Computed values

r²SCAN+rVV10 gives an F atom (bonded to Zr; accepting an H bond from O; one of 3 alike) of intact adsorbed ZrF4 on hydroxyl-covered (0001) face of alpha-Al2O3 bearing 15.3 bridged OH groups per square nanometre (coverage 0.73 × 10¹⁴ cm⁻²) a bond distance R(F–Zr) of 1.97 angstrom, an accepted H-bond length (H···acceptor, O donor) of 1.77 angstrom and a vertical distance above the highest heavy atom of the adsorbate-free surface of 2.1 angstrom.